Computed values

According to BSE on r²SCAN, beta-V2O5 (element: O, site: O4) has a depth of the O K edge's first peak under the conduction band by the Bethe-Salpeter equation of 1.2 eV and a linear dichroism of the O K edge of 8.13 Mb.